Simulation summary

Formula; Symmetry; Case; Theory; Remark; Result; experiment
Ca3Pd7B2; R-3m; -; PBEsol+DMFT at 600 K with a fixed double counting, paramagnetic; -; "paramagnet's gap by DMFT 0.0 eV; mass enhancement by DMFT 1.01; electronic heat capacity coefficient γ by DMFT, per formula unit 4.8 mJ/(mol K²); largest instantaneous local moment along one axis by DMFT 0.70 μB; paramagnet's largest lasting local moment along one axis by DMFT 0.02 μB"; -
Fe-Pd-Au compound FePd6Au; No. 123; -; PBEsol+DMFT at 600 K with a fixed double counting, paramagnetic; -; "paramagnet's gap by DMFT 0.0 eV; largest instantaneous local moment along one axis by DMFT 3.23 μB; lasting local moment by DMFT 3.12 μB"; -
hafnium titanium carbide (Hf2Ti2C3); No. 12; -; PBEsol+DMFT at 600 K with a fixed double counting, paramagnetic; -; "paramagnet's gap by DMFT 0.0 eV; mass enhancement by DMFT 1.10; electronic heat capacity coefficient γ by DMFT, per formula unit 6.7 mJ/(mol K²); largest instantaneous local moment along one axis by DMFT 1.52 μB; paramagnet's largest lasting local moment along one axis by DMFT 0.10 μB"; -
nickel germanide (Ni5Ge); No. 67; -; PBEsol+DMFT at 600 K with a fixed double counting, paramagnetic; -; "paramagnet's gap by DMFT 0.0 eV; mass enhancement by DMFT 1.71; electronic heat capacity coefficient γ by DMFT, per formula unit 25.9 mJ/(mol K²); largest instantaneous local moment along one axis by DMFT 1.02 μB; paramagnet's largest lasting local moment along one axis by DMFT 0.21 μB"; -
Y12MgCo5; Immm; -; r2SCAN+DMFT at 600 K with a fixed double counting, paramagnetic; -; "paramagnet's gap by DMFT 0.0 eV; mass enhancement by DMFT 1.12; electronic heat capacity coefficient γ by DMFT, per formula unit 42.9 mJ/(mol K²); largest instantaneous local moment along one axis by DMFT 1.44 μB; paramagnet's largest lasting local moment along one axis by DMFT 0.21 μB"; -
Mn-Ga compound MnGa2; No. 123; -; r2SCAN+DMFT at 600 K with a fixed double counting, paramagnetic; -; paramagnet's gap by DMFT 0.0 eV; -
titanium tin oxide (Ti3SnO); No. 221; double counting: fixed, bands: r2scan, kelvin: 600; r2SCAN+DMFT at 600 K with a fixed double counting, paramagnetic; -; "paramagnet's gap by DMFT 0.0 eV; lasting local moment by DMFT 0.52 μB; instantaneous local moment by DMFT 1.662 μB"; -
Ti2CN; No. 123; -; r2SCAN+DMFT at 600 K with a fixed double counting, paramagnetic; -; "paramagnet's gap by DMFT 0.0 eV; mass enhancement by DMFT 1.11; largest instantaneous local moment along one axis by DMFT 1.46 μB; paramagnet's largest lasting local moment along one axis by DMFT 0.03 μB"; -
NiSbAs; No. 198; double counting: fixed, bands: r2scan, kelvin: 600; r2SCAN+DMFT at 600 K with a fixed double counting, paramagnetic; -; "paramagnet's gap by DMFT 0.0 eV; mass enhancement by DMFT 1.08; electronic heat capacity coefficient γ by DMFT, per formula unit 2.1 mJ/(mol K²); paramagnet's largest lasting local moment along one axis by DMFT 0.00 μB; largest instantaneous local moment along one axis by DMFT 1.02 μB"; -
Ti2AsTe2; No. 166; -; PBEsol+DMFT at 600 K with a fixed double counting, paramagnetic; -; "paramagnet's gap by DMFT 0.0 eV; mass enhancement by DMFT 1.18; electronic heat capacity coefficient γ by DMFT, per formula unit 7.1 mJ/(mol K²); instantaneous local moment by DMFT 1.594 μB; lasting local moment by DMFT 0.12 μB"; -
praseodymium cobalt carbide (Pr2CoC); No. 63; double counting: fixed, bands: r2scan, kelvin: 600; r2SCAN+DMFT at 600 K with a fixed double counting, paramagnetic; "4f levels left out; 4f moments left out"; "paramagnet's gap by DMFT 0.0 eV; lasting local moment by DMFT 0.48 μB; instantaneous local moment by DMFT 1.467 μB"; -
MnFeGa; P63/mmc; double counting: fixed, bands: r2scan, kelvin: 600; r2SCAN+DMFT at 600 K with a fixed double counting, paramagnetic; -; "paramagnet's gap by DMFT 0.0 eV; lasting local moment by DMFT 3.14 μB; largest instantaneous local moment along one axis by DMFT 3.40 μB"; -
titanium nickel arsenide (Ti4Ni2As3); No. 38; -; PBEsol+DMFT at 600 K with a fixed double counting, paramagnetic; -; "paramagnet's gap by DMFT 0.0 eV; mass enhancement by DMFT 1.25; electronic heat capacity coefficient γ by DMFT, per formula unit 16.8 mJ/(mol K²); instantaneous local moment by DMFT 1.648 μB; lasting local moment by DMFT 0.16 μB"; -
B19 MoIr; -; -; r2SCAN+DMFT at 600 K with a fixed double counting, paramagnetic; -; "paramagnet's gap by DMFT 0.0 eV; mass enhancement by DMFT 1.07; electronic heat capacity coefficient γ by DMFT, per formula unit 3.2 mJ/(mol K²); instantaneous local moment by DMFT 1.747 μB; lasting local moment by DMFT 0.09 μB"; band gap 0 eV (a metal, no gap)
vanadium carbide (V3C2); No. 71; -; PBEsol+DMFT at 600 K with a fixed double counting, paramagnetic; -; "paramagnet's gap by DMFT 0.0 eV; mass enhancement by DMFT 1.29; electronic heat capacity coefficient γ by DMFT, per formula unit 8.1 mJ/(mol K²); largest instantaneous local moment along one axis by DMFT 1.80 μB; paramagnet's largest lasting local moment along one axis by DMFT 0.24 μB"; -
Mn-Fe-Ga compound Mn2FeGa3; No. 64; -; PBEsol+DMFT at 600 K with a fixed double counting, paramagnetic; -; "paramagnet's gap by DMFT 0.0 eV; largest instantaneous local moment along one axis by DMFT 3.20 μB; lasting local moment by DMFT 2.90 μB"; -